Calculated properties

According to HISS, vanadium ditelluride (P-3m1, trigonal) (+3.6% shear deformation between [1-100] and [0001]) has a calculated band gap E_g of 0.00 eV.